Simulation summary

Calculations on the gas-phase dissociative ionization e⁻ + CuCp(OH2) → Cu(OH2) + Cp⁺ + 2 e⁻ with PBE0-D3(BJ)//ωB97X-D3(BJ) (remark: not checked against measurements) yield a 0 K thermochemical threshold energy of 11.06 eV.
With PBE0-D3(BJ) on r²SCAN+rVV10 geometries, we obtain for one HF molecule in densified a-SiO₂ (at one cell's bottleneck, in a ring of 10 Si and 10 O atoms, centred 1.87 Å from the nearest atom of the undisturbed glass, closest contact H to O 1.58 Å) (remark: not checked against measurements; the glass is a bond-switching model) a permeation activation energy EP (maximum along the most favorable pathway through the glass, measured from the free gas) of 0.83 eV and an activation energy for diffusion, from the most stable site to the top of the easiest path through the glass of 1.24 eV.
Calculations on an isolated pair of neutral Sb and Ta atoms (lowest electronic state found, positive if the Ta end is positive) with scalar-relativistic r²SCAN yield a dipole at 1.5 Å internuclear separation of -0.22 D, a dipole at 1.6 Å internuclear separation of 0.27 D, a dipole at 1.8 Å internuclear separation of 1.78 D, a dipole at 2 Å internuclear separation of 2.90 D, a dipole at 2.2 Å internuclear separation of 3.53 D and a dipole at 2.4 Å internuclear separation of 3.90 D.
Calculations on an O atom (bonded to 3 Zn; 3.16 Å from the defect) at interstitial H (charge -1; as H on metal; nearest metals Zn at 1.6 Å, Zn at 1.7 Å, Zn at 2.4 Å, Zn at 2.8 Å and Ga at 3.5 Å) in amorphous GaZnO_x (Ga/Zn = 2/1) with HSE06 on r²SCAN geometries (remark: such values missed their lab check; a learned potential made the glass; usually not the lowest form at this charge; includes a lasting rearrangement of the glass) yield a ¹⁷O QCC (C_Q) of 4.77 MHz.
With ωB97M-V//r²SCAN+rVV10, we obtain for the ligand transfer F* + Al(CH3)3 → CH3* + AlF(CH3)2, which hands CH3 to a top Hf atom (originally bonded to 5 F and 1 O) on amorphous HfO₂ (6.7 F nm⁻²) (1.19 nm² cell) (remark: not checked against measurements; one patch of a glass that a learned potential made; the surface is metastable, as it has a lower form) a reactant adsorption energy before reaction (negative means binding) of -1.21 eV, a ΔE_rxn (separated reactants → separated products) of 0.15 eV, an energy of reaction from the isolated reactants to the adsorbed products, without desorption of -1.53 eV and a product desorption energy of 1.68 eV.
Calculations on gaseous Ag(PH3) (name: (phosphine)silver) with CCSD(T)//ωB97X-D3(BJ) (remark: not checked against measurements) yield a first vertical ionization energy of 5.93 eV, an adiabatic ionization energy of 5.85 eV, a vertical electron affinity of 0.65 eV, an adiabatic EA (anion relaxes to weakly associated fragments) of 1.26 eV and a vertical photodetachment energy of the anion (loosely associated fragments) of 1.41 eV.
With r2SCAN meta-GGA, we obtain for an extra Mo atom in hydrogenated amorphous silicon, with 10% H (charge 0, mean over cells' lowest sites) (remark: a learned potential made the glass) a total magnetisation of 0.7 μ_B.
Calculations on a Hᵢ center in bixbyite In₂O₃ (charge +1, atom: O with 1 H at 0.99 Å, 4 In at 2.24 to 2.68 Å and 1 O at 2.60 Å, 1.0 Å from the defect) with HSE06 ΔSCF on r²SCAN geometries (remark: such values missed their lab check; r2SCAN's shift here is over 25% off that measured for like bonds) yield an O 1s core-level binding energy shift from the defect-free crystal of 2.27 eV.
Calculations on Hf-substitutional Y in freestanding ML 1T-HfS₂ with rev-vdW-DF2 (remark: a shallow level, mostly set by the cell's size; depends on the cell's size; such values missed their lab check) yield an acceptor level (0/-1) above Ev of 0.22 eV, an acceptor level (0/-1) below Ec of 1.00 eV and a Fermi-level position of the 0/-1 charge-state transition, with the vacuum level as zero of -6.30 eV.
Calculations on Zn-W co-doped wurtzite AlN with 25% Zn and 8.33% W on the cation sites (stress-free, one quasi-random Al32Zn12W4N48 cell) with r²SCAN+rVV10 yield an effective coordination number around N of 3.7 and an average bond length of N of 1.909 Å.
Calculations on the gas-phase ligand exchange Pt(MeCp)(CH3)3 + SiH3N(CH3)2 → Pt(N(CH3)2)(MeCp)(CH3)2 + SiH3CH3 with r²SCAN-D4//ωB97X-D3(BJ) (remark: not checked against measurements) yield an enthalpy of reaction at 298 K of 62.5 kJ/mol.
Calculations on a polycrystalline fcc Ir interconnect line with 0.5 nm of nonconducting liner (trench twice as deep as wide, 295 K, diffuse walls, grains as long as the conductor is wide) with r²SCAN + a Boltzmann-Landauer line model (remark: not checked against measurements; some of the line model's inputs missed their lab checks; the comparison may favor copper; the functionals differ widely on the bulk resistivity) yield a R/R_Cu for a Cu reference with 2 nm liner at 10 nm trench width of 0.754, a R/R_Cu for a Cu reference with 2 nm liner at 20 nm trench width of 1.32 and a R/R_Cu for a Cu reference with 2 nm liner at 50 nm trench width of 1.94.